Mo [Im-3m], ordered alloy with W on 1 of 16 Mo sites, neutral Mo15W cell of symmetry Pm-3m, in tension along [100], other stresses relaxed by RPBE (remark: not checked against measurements; earlier instabilities weren't tested; too small to tell from the k-mesh's error) → change in the ideal tensile strength from the pure host's -0.3 %